{"formula": "Ag15InSn4", "sg": "P4/mmm, no. 123", "case": "neutral Sn_Ag (site 4 of 6), relative to the pure elements, supercell of 40 atoms", "xc": "BEEF-vdW", "remark": "doubtful: it includes the strain energy of another functional's geometry", "formation energy [eV]": 0.84}
{"formula": "YIr2O6", "sg": "P-31m", "case": "(11-20) surface, 7.8 Å film", "xc": "DFT (r2SCAN)", "remark": "not the ground state; doubtful: the cells may differ in a second way, such as a distortion that only some of them made, so their differences needn't come from the stated change", "total magnetic moment per atom [μ_B/atom]": 0.11}
{"formula": "InGa2Al3Sb6", "sg": "Cm", "case": "neutral H interstitial, 36-atom cell", "xc": "DFT (r2SCAN)", "largest atomic shift in the host crystal [Å]": 0.478}
{"formula": "SbSe2", "sg": "R-3m, no. 166", "case": "atomically thin sheet, 1-layer-thick film", "xc": "HSE06+D3(BJ)", "average DOS within approximately ±0.2 eV of the Fermi level [states/eV per atom]": 0.586}
{"formula": "NdPdPb2", "sg": "Cmcm, no. 63", "xc": "PET-OMat-S (machine-learned potential)", "V/N [Å^3/atom]": 27.2}
{"formula": "B3P2Sb", "sg": "P3m1", "case": "neutral P vacancy (site 4 of 4), 48-atom cell, from the pure elements", "xc": "DFT (r2SCAN)", "remark": "doubtful: the cell, or its vacuum, may be too small for this result", "formation energy [eV]": 4.08}
{"formula": "Zr5Ir3", "sg": "P63/mcm, no. 193", "case": "Hf_Zr (8-fold site), 1-in-20 replacement", "xc": "BLYP", "remark": "doubtful: it includes the strain energy of another functional's geometry", "substitution energy E_sub [eV]": -0.07}
{"formula": "Pb2STe", "sg": "R3m, no. 160", "case": "(11-20) slab, thickness t = 8.5 Å", "xc": "DFT-PBEsol", "E_vac − E_VBM [eV]": 4.71}
{"formula": "YAu2Al2", "sg": "I4/mmm, no. 139", "xc": "MACE-MPA-0 (machine-learned potential)", "remark": "without LO-TO splitting", "maximum zone-center phonon frequency (no LO-TO splitting) [1/cm]": 290}
{"formula": "Ti2NbAl3", "sg": "P-3m1", "case": "Ta substituting for Nb, 1 in 6", "xc": "DFT (r2SCAN)", "average DOS within approximately ±0.4 eV of the Fermi level [states/eV per atom]": 0.634}
{"formula": "ZrTiTe3", "sg": "P21/m, no. 11", "case": "(100) slab, thickness t = 13.5 Å", "xc": "DFT (r2SCAN)", "vacuum work function [eV]": 4.99}
{"formula": "Y5Sc3As8", "sg": "R-3m, no. 166", "xc": "DFT (r2SCAN)", "c44 [GPa]": 68.25, "νH": 0.223, "longitudinal wave velocity of the polycrystalline aggregate [km s⁻¹]": 5.519, "shear sound speed (polycrystalline) [km s⁻¹]": 3.297, "elastic-constant Debye temperature TD [K]": 381.0}
{"formula": "Ni3AuZn2", "sg": "P4/mmm", "case": "(101) surface, 8.0 Å film", "xc": "DFT (r2SCAN)", "average DOS within approximately ±0.2 eV of the Fermi level [states/eV per atom]": 0.589}
{"formula": "BaTa5O8", "sg": "P4/m, no. 83", "case": "neutral Vac_O (site 2 of 2), 28-site supercell", "xc": "DFT (r2SCAN)", "average outward displacement of the defect's nearest neighbors [Å]": -0.011, "largest atomic shift in the host crystal [Å]": 0.045}
{"formula": "Ti2TaW2N5", "sg": "P3m1, no. 156", "xc": "DFT-PBEsol", "average DOS within approximately ±0.4 eV of the Fermi level [states/eV per atom]": 0.429}
{"formula": "La2NiTiO6", "sg": "R-3, no. 148", "case": "(11-20) slab, thickness t = 11.1 Å", "xc": "DFT (r2SCAN)", "remark": "not the ground state", "total magnetic moment per atom [μ_B/atom]": 0.20}